| Crystal | Symmetry | Case | Theory | Result |
|---|---|---|---|---|
| high-pressure delta-V2O5 | - | Hf replacing vanadium, 25% Hf doping | r2SCANh | calculated highest occupied to lowest unoccupied eigenvalue gap 1.658 eV; total magnetization of the cell 1 μ_B; maximum spin magnetic moment on a single atom 0.517 μ_B |
| chalcopyrite ZnSnAs2 | - | Zr replacing Zn, on 1 of 8 sublattice sites | DFT (PBEsol) | calculated highest occupied to lowest unoccupied eigenvalue gap 0.000 eV |
| SnGe | #187 | neutral Cu at an interstitial site, 36-atom host supercell | DFT (PBEsol) | calculated highest occupied to lowest unoccupied eigenvalue gap 0.000 eV |
| wolframite-type MgMoO4 | - | P replacing O (next to 1 Mg and 2 Mo), 6.25% P doping | hybrid DFT (HSE06) | calculated highest occupied to lowest unoccupied eigenvalue gap 1.607 eV; total magnetization of the cell 1 μ_B; maximum spin magnetic moment on a single atom 0.807 μ_B |